Calculated properties

- MgPbS₂ in C2/m: WC direction-averaged hole mass m_h (harmonic mean) 0.636 m0
- palmierite-type Sr₃V₂O₈: DFT (r2SCAN) (remark: doubtful) direction-averaged hole mass m_h (harmonic mean) 2.172 m0
- Hf2SnS5Se in Cm: mTASK direction-averaged hole mass m_h (harmonic mean) 0.586 m0
- ScInN2 in P3m1: N12 direction-averaged hole mass m_h (harmonic mean) 0.545 m0
- K₄Ag₃AuZr₂S₈ in C2: DFT (r2SCAN) (remark: doubtful) direction-averaged hole mass m_h (harmonic mean) 0.794 m0
- InGa2Te3 in Cm, sheet, 2 layers: rVV10 direction-averaged hole mass m_h (harmonic mean) 0.884 m0
- Hf₂Ti₂SnS₁₀ in C2/m: r2SCAN+D3(BJ) (remark: doubtful) direction-averaged hole mass m_h (harmonic mean) 0.740 m0
- Hf₂S₃Se in Pm, two-dimensional crystal, 2-layer slab: optB88-vdW direction-averaged hole mass m_h (harmonic mean) 0.238 m0
- MgHgZnCdS4 in Pm: DFT (PBEsol) (remark: doubtful: it relaxed to a cell whose proportions differ from the given one's by over 8%) direction-averaged hole mass m_h (harmonic mean) 0.396 m0, formation energy referenced to the R3m phases of MgHgZn₂S₄ and MgHgCd₂S₄ -1.451 meV/atom
- Ga2Al3PAs4 in R3m: DFT (LDA) direction-averaged hole mass m_h (harmonic mean) 0.184 m0
- CsHg2GaSe4 in I222: DFT (r2SCAN) direction-averaged hole mass m_h (harmonic mean) 1.522 m0
- RbK₇H₂Cl₂Br₄ in Cm: DFT (PBEsol) (remark: doubtful: two programs disagree under PBEsol) direction-averaged hole mass m_h (harmonic mean) 4.459 m0
- CuCd2GaTe4 in I-42m: DFT (r2SCAN) direction-averaged hole mass m_h (harmonic mean) 0.186 m0
- InGa₃Se₄ in P2/m: r2SCAN-L direction-averaged hole mass m_h (harmonic mean) 0.337 m0
- Ba2CaGeTe4 in P2/m: hybrid DFT (HSE06) direction-averaged hole mass m_h (harmonic mean) 0.484 m0
- CsLu₂Br₇ in Cmmm: hybrid DFT (HSE06) (remark: doubtful) direction-averaged hole mass m_h (harmonic mean) 1.731 m0
- Tl₂HgBr₄ in C2/m: AM05 (remark: doubtful: it relaxed to a cell whose proportions differ from the given one's by over 8%) direction-averaged hole mass m_h (harmonic mean) 0.987 m0, isotropic shear modulus μ (Hill approximation) 5.81 GPa, VRH-averaged elastic modulus E 14.90 GPa, ν_VRH 0.281, polycrystalline longitudinal sound velocity 1.706 km/s
- SrYAgSSe₂ in Cmcm: r2SCAN+rVV10 direction-averaged hole mass m_h (harmonic mean) 0.449 m0
- HfZr₂TiS₆O₂ in C2: SCAN direction-averaged hole mass m_h (harmonic mean) 0.840 m0
- Rb3KCl8 in P1: DFT (PBEsol) (remark: doubtful) direction-averaged hole mass m_h (harmonic mean) 1.022 m0
- In₃Al₂PSb₄ in R3m: HSE12s (remark: doubtful: the gap is so narrow that the bands may be inverted) direction-averaged hole mass m_h (harmonic mean) 0.114 m0
- InGa₃Se₃S in Pm, two-dimensional crystal, 2-layer slab: r2SCAN+D4+SOC direction-averaged hole mass m_h (harmonic mean) 4.706 m0
- CdHgZn₂Se₄ in Pm: DFT (LDA) (remark: doubtful: the gap is so narrow that the bands may be inverted) direction-averaged hole mass m_h (harmonic mean) 0.075 m0
- SnGe2SiO8 in P2/m: vdW-DF3-opt1 direction-averaged hole mass m_h (harmonic mean) 1.469 m0
- MgGa₂S₂Se₂ in P1: DFT (r2SCAN) direction-averaged hole mass m_h (harmonic mean) 0.849 m0
- antifluorite Be₂C: WC direction-averaged hole mass m_h (harmonic mean) 0.296 m0, isotropic shear modulus μ (Hill approximation) 229.5 GPa, VRH-averaged elastic modulus E 500.6 GPa, stiffness matrix element C11 570.4 GPa, stiffness matrix element C12 20.45 GPa, stiffness matrix element C44 203.3 GPa; vs experimental value: Young's modulus 314.4 GPa (CaF2 type)
- BaVRuO₆ in P312: r2SCAN+D3(BJ)-ATM (remark: not the ground state) direction-averaged hole mass m_h (harmonic mean) 1.201 m0, largest atomic spin magnetic moment 1.716 μ_B
- HHgOF in Pmn21: hybrid DFT (HSE06) (remark: doubtful) direction-averaged hole mass m_h (harmonic mean) 1.403 m0
- Sr2ScAgTe4 in P2/m: DFT (r2SCAN) direction-averaged hole mass m_h (harmonic mean) 0.405 m0, isotropic shear modulus μ (Hill approximation) 20.64 GPa, VRH-averaged elastic modulus E 53.53 GPa, ν_VRH 0.297, polycrystalline longitudinal sound velocity 3.618 km/s, polycrystalline shear wave velocity 1.944 km/s
- Ba₂CP₂Br₂ in C2/m: DFT (PBEsol) direction-averaged hole mass m_h (harmonic mean) 0.775 m0, isotropic shear modulus μ (Hill approximation) 6.59 GPa, VRH-averaged elastic modulus E 18.36 GPa, maximum zone-centre phonon frequency ω_max of the modelled cell 1291 cm-1, ν_VRH 0.392, polycrystalline longitudinal sound velocity 3.131 km/s
- Cd₃Mg₂ZnSe₅Te in Cm: DFT (PBEsol) (remark: doubtful) direction-averaged hole mass m_h (harmonic mean) 0.278 m0
- Mg2Ac2Ge2IBr in P2/m: rev-vdW-DF2 direction-averaged hole mass m_h (harmonic mean) 0.554 m0, formation energy referenced to the R-3m phases of MgAcGeBr and MgAcGeI 1.828 meV/atom